First-principles data

At the RPBE on rescaled r2SCAN geometries level, a free-standing 1.13 nm thick (10-11) film of TaSi2 (space group P6222) (29 atomic layers, both faces Si-terminated and cut 0.67 Å above the next Si layer) shows a g(E<sub>F</sub>), electronic density of states per atom at the Fermi level of 0.479 states/(eV atom).